{"compound": "SnSb7", "space_group": "R3m, No. 160", "method": "AM05", "density of states within about 0.2 eV of the Fermi level [states/eV per atom]": 0.333}
{"compound": "MnFeCo3Pd3", "space_group": "P4mm, No. 99", "system": "+1.6% isotropic strain within the (001) plane", "method": "RPBE", "density of states within about 0.2 eV of the Fermi level [states/eV per atom]": 0.935, "spin polarisation near the Fermi level [%]": -66.04, "largest spin moment on one atom [μB]": 3.760}
{"compound": "Hf3ZrCN3", "space_group": "Pm, No. 6", "system": "+2.4% uniaxial strain parallel to [100]", "method": "PBEsol", "density of states within about 0.2 eV of the Fermi level [states/eV per atom]": 0.268, "energy relative to the unstrained cell [meV/atom]": 10.51, "uniaxial stress, positive in tension [GPa]": 12.27}
{"compound": "TaNbCN", "space_group": "P3m1, No. 156", "system": "+2.4% uniaxial strain parallel to [0001]", "method": "AM05", "density of states within about 0.2 eV of the Fermi level [states/eV per atom]": 0.543, "mean Fermi velocity [10⁵ m/s]": 3.631}
{"compound": "Ca2BiNbO6", "space_group": "P4/mmm", "method": "optB86b-vdW", "density of states within about 0.2 eV of the Fermi level [states/eV per atom]": 0.143}
{"compound": "Ba2CeMoS6", "space_group": "P4/mmm", "method": "WC", "remark": "doubtful", "density of states within about 0.2 eV of the Fermi level [states/eV per atom]": 0.446}
{"compound": "ZrMoS4", "space_group": "P2/m, No. 10", "system": "at 2 GPa", "method": "GFN1-xTB (tight binding)", "remark": "doubtful: it relaxed to a cell whose proportions differ from the given one's by over 8%", "density of states within about 0.2 eV of the Fermi level [states/eV per atom]": 1.057}
{"compound": "Cu6AlSn", "space_group": "Pmm2, No. 25", "system": "+1.5% uniaxial strain parallel to [001]", "method": "PBEsol", "density of states within about 0.2 eV of the Fermi level [states/eV per atom]": 0.273, "energy relative to the unstrained cell [meV/atom]": 1.050, "uniaxial stress, positive in tension [GPa]": 1.984}
{"compound": "NbZr2O6", "space_group": "Immm, No. 71", "method": "r²SCAN", "density of states within about 0.2 eV of the Fermi level [states/eV per atom]": 0.658}
{"compound": "InBP2", "space_group": "R3m, No. 160", "method": "PBE+D3", "density of states within about 0.2 eV of the Fermi level [states/eV per atom]": 0.066}
{"compound": "Li3Cu3PAs", "space_group": "P3m1", "method": "r²SCAN", "density of states within about 0.2 eV of the Fermi level [states/eV per atom]": 0.052}
{"compound": "B1-molybdenum mononitride", "method": "PBE", "density of states within about 0.2 eV of the Fermi level [states/eV per atom]": 0.806, "mean Fermi velocity [10⁵ m/s]": 6.313}
{"compound": "Mn3Fe3GaBi", "space_group": "P-6m2, No. 187", "system": "-1% uniaxial strain parallel to [0001]", "method": "PBE", "density of states within about 0.2 eV of the Fermi level [states/eV per atom]": 0.838, "spin polarisation near the Fermi level [%]": 15.64, "largest spin moment on one atom [μB]": 2.017, "energy relative to the unstrained cell [meV/atom]": 0.698, "uniaxial stress, positive in tension [GPa]": -2.070}
{"compound": "Mn2CoCuSb2", "space_group": "P-4m2, No. 115", "system": "+3% isotropic strain within the (100) plane", "method": "PBEsol", "density of states within about 0.2 eV of the Fermi level [states/eV per atom]": 0.301, "spin polarisation near the Fermi level [%]": 85.77, "largest spin moment on one atom [μB]": 3.636, "energy relative to the unstrained cell [meV/atom]": 16.06, "mean in-plane stress, positive in tension [GPa]": 4.962}
{"compound": "ordered W0.25Mo0.75N", "space_group": "C2/m, No. 12", "system": "+3% strain along [010], no Poisson relaxation", "method": "r²SCAN", "density of states within about 0.2 eV of the Fermi level [states/eV per atom]": 0.427, "energy relative to the unstrained cell [meV/atom]": 16.23, "uniaxial stress, positive in tension [GPa]": 17.01}
{"compound": "ordered Hf0.5Ti0.5SeTe", "system": "sheet, at the lattice parameters of HfZrSe2Te2", "method": "AM05", "remark": "doubtful", "density of states within about 0.2 eV of the Fermi level [states/eV per atom]": 0.244}